{"compound": "amorphous Si0.74Al0.18Zr0.08O0.362N1.032", "method": "r²SCAN with HSE06's shift", "remark": "a learned potential made the glass", "theoretical Tauc gap [eV]": 3.776, "refractive index at 633 nm": 1.988}
{"compound": "amorphous 58TiO2·31HfO2·11SrO", "method": "r²SCAN with HSE06's shift", "remark": "a learned potential made the glass", "theoretical Tauc gap [eV]": 4.240, "refractive index at 633 nm": 2.216}
{"compound": "amorphous Ge14As16Se70", "method": "r²SCAN with HSE06's shift", "remark": "a learned potential made the glass; this method failed a lab check: Tauc gap, between like materials", "theoretical Tauc gap [eV]": 1.683}
{"compound": "amorphous 53.8Ta2O5·30.8SiO2·15.4TiO2", "method": "r²SCAN with HSE06's shift", "remark": "a learned potential made the glass", "theoretical Tauc gap [eV]": 4.664, "refractive index at 633 nm": 1.965}
{"compound": "amorphous 51HfO2·39TiO2·10ZrO2", "method": "r²SCAN with HSE06's shift", "remark": "a learned potential made the glass", "theoretical Tauc gap [eV]": 4.280, "refractive index at 633 nm": 2.201}
{"compound": "amorphous 95.8SiO2·4.2Al2O3", "method": "r²SCAN with HSE06's shift", "remark": "a learned potential made the glass", "theoretical Tauc gap [eV]": 7.589, "refractive index at 633 nm": 1.466}
{"compound": "amorphous 68GeO2·22TiO2·10SiO2", "method": "r²SCAN with HSE06's shift", "remark": "a learned potential made the glass", "theoretical Tauc gap [eV]": 4.901, "refractive index at 633 nm": 1.714}
{"compound": "amorphous Si39Te11Se50", "method": "r²SCAN with HSE06's shift", "remark": "a learned potential made the glass; this method failed a lab check: Tauc gap, between like materials", "theoretical Tauc gap [eV]": 1.949}
{"compound": "amorphous Si0.72Y0.28O0.572N0.858", "method": "r²SCAN with HSE06's shift", "remark": "a learned potential made the glass", "theoretical Tauc gap [eV]": 4.500, "refractive index at 633 nm": 1.960}
{"compound": "amorphous 29.9Nb2O5·50.7TiO2·19.4La2O3", "method": "r²SCAN with HSE06's shift", "remark": "a learned potential made the glass", "theoretical Tauc gap [eV]": 4.303, "refractive index at 633 nm": 2.169}
{"compound": "amorphous Sn72Mg15W13 oxide", "method": "r²SCAN with HSE06's shift", "remark": "a learned potential made the glass", "theoretical Tauc gap [eV]": 3.080, "refractive index at 633 nm": 2.016}
{"compound": "amorphous 75.8SiO2·17.4K2O·6.8B2O3", "method": "r²SCAN with HSE06's shift", "remark": "a learned potential made the glass", "theoretical Tauc gap [eV]": 6.382, "refractive index at 633 nm": 1.473}
{"compound": "amorphous 74SiO2·26TeO2", "method": "r²SCAN with HSE06's shift", "remark": "a learned potential made the glass", "theoretical Tauc gap [eV]": 4.148, "refractive index at 633 nm": 1.652}
{"compound": "amorphous Ge35Te36Se29", "method": "r²SCAN with HSE06's shift", "remark": "a learned potential made the glass; this method failed a lab check: Tauc gap, between like materials", "theoretical Tauc gap [eV]": 0.805}
{"compound": "amorphous Ta61Hf39 oxide", "method": "r²SCAN with HSE06's shift", "remark": "a learned potential made the glass", "theoretical Tauc gap [eV]": 4.691, "refractive index at 633 nm": 2.060}
{"compound": "amorphous Hf0.8Al0.15Zr0.05O1.238N0.458", "method": "r²SCAN with HSE06's shift", "remark": "a learned potential made the glass", "theoretical Tauc gap [eV]": 3.587, "refractive index at 633 nm": 2.276}
{"compound": "amorphous 52Bi2O3·48Ta2O5", "method": "r²SCAN with HSE06's shift", "remark": "a learned potential made the glass", "theoretical Tauc gap [eV]": 3.912, "refractive index at 633 nm": 2.269}
{"compound": "amorphous Si32Al31B31Zr6 oxide", "method": "r²SCAN with HSE06's shift", "remark": "a learned potential made the glass", "theoretical Tauc gap [eV]": 6.046, "refractive index at 633 nm": 1.579}
{"compound": "amorphous Si0.69Mg0.31O0.863N0.552", "method": "r²SCAN with HSE06's shift", "remark": "a learned potential made the glass", "theoretical Tauc gap [eV]": 5.325, "refractive index at 633 nm": 1.741}
{"compound": "amorphous 29.9Ta2O5·34.7SiO2·26.4ZrO2·9Al2O3", "method": "r²SCAN with HSE06's shift", "remark": "a learned potential made the glass", "theoretical Tauc gap [eV]": 4.939, "refractive index at 633 nm": 1.898}
{"compound": "amorphous 42.9Bi2O3·57.1ZrO2", "method": "r²SCAN with HSE06's shift", "remark": "a learned potential made the glass", "theoretical Tauc gap [eV]": 3.484, "refractive index at 633 nm": 2.290}
{"compound": "amorphous 73.4TiO2·26.6Nb2O5", "method": "r²SCAN with HSE06's shift", "remark": "a learned potential made the glass", "theoretical Tauc gap [eV]": 4.093, "refractive index at 633 nm": 2.313}
{"compound": "amorphous 72.3SiO2·21.3SrO·6.4Al2O3", "method": "r²SCAN with HSE06's shift", "remark": "a learned potential made the glass", "theoretical Tauc gap [eV]": 6.754, "refractive index at 633 nm": 1.546}
{"compound": "amorphous 73Ta2O5·19.8HfO2·7.2Ga2O3", "method": "r²SCAN with HSE06's shift", "remark": "a learned potential made the glass", "theoretical Tauc gap [eV]": 4.691, "refractive index at 633 nm": 2.099}